Within ωB97M-V//r2SCAN+rVV10 with a CCSD(T) cluster correction, the reaction O-SiH(NMe2)2* + H2O2 → O-Si(NMe2)2(OH)* + H2O (oxidant's insertion; following O-H* + SiH(NMe2)3 → O-SiH(NMe2)2* + HNMe2; the grafted Si is bonded to one O of the surface) on α-cristobalite SiO2(101) with 4.9 single silanols per nm² (1.63 nm² cell) (remark: not checked against measurements) is found to have an adsorption energy before reaction (negative if bound) of -0.74 eV, a reaction energy (from the separated reactants to the separated products) of -4.77 eV, a reaction energy (from the separated reactants to the adsorbed products, before desorption) of -5.44 eV and a desorption energy of the gaseous product of 0.67 eV.